First-principles data

With DFT-PBEsol, we obtain for Au1 Ba1 Bi1 Li1 P1 (P4/nmm) an intrinsic resistivity at 300 K of 29.6 μΩ-cm.
Calculations on Ga1 I5 Pb1 (P4/n) with DFT-r2SCAN yield a m_h* along the heaviest direction of 3.67 m_0, a valence-band DOS effective mass of 2.37 m_0, a VB1–VB2 splitting at the VBM of 0.00 eV, a smallest separation ΔE_min to the next band for near-edge hole states of 0.00 eV and a limited conduction-band density-of-states mass of 1.92 m_0.
With DFT-r2SCAN, we obtain for Na2WO4 (C2/c) a mass density of 5.57 g cm⁻³, a formation energy with respect to competing phases of 63 meV per atom and a cohesion energy of 5.35 eV atom⁻¹.
Calculations on rock salt RbBr (Fm-3m) (gap: G0W0) with the Bethe-Salpeter equation (on r2SCAN's bands, from G0W0's gap) yield a theoretical energy of the lowest optically active exciton (with E_g from G0W0) of 6.46 eV.